{"compound": "layer of N adatoms on the Al-terminated (100) surface of RuAl", "system": "1.07 nm² cell", "method": "RPBE//rev-vdW-DF2", "remark": "not checked against measurements; lies above a mixture of thinner and denser layers in rev-vdW-DF2", "mean formation energy per adsorbate (3.7 per nm², against N2(g)) [eV]": -0.21, "mean formation energy per adsorbate (5.6 per nm², against N2(g)) [eV]": -0.18, "mean formation energy per adsorbate (7.4 per nm², against N2(g)) [eV]": -0.22, "mean formation energy per adsorbate (9.3 per nm², against N2(g)) [eV]": -0.24}